First-principles data

PET-OMAD-S+D3(BJ) (machine-learned potential) run on CdI2-type SiS2 [P-3m1] finished: wavenumber of the lowest-lying optical phonon at the Brillouin zone centre (negative if imaginary) = 255.6 cm^-1
mBEEF run on GeSi₃V₂W₂ [Pm], keeping the W₂Ti₂Si₃Ge lattice finished: DOS near E_F (about ±0.2 eV) = 0.691 states/eV per atom
r2SCAN run on lanthanum zinc mercury silicide La₂ZnHg₅Si₂ [Amm2] finished: E_f = -0.34 eV atom⁻¹
PBEsol run on cadmium tin zinc telluride CdSnZn₂Te₄ [I4̄] (remark: doubtful: the cell is unstable against strain in DFT) finished: C11 = 51.67 GPa, C12 = 37.35 GPa, C13 = 35.26 GPa, C33 = 44.21 GPa, C44 = -9.07 GPa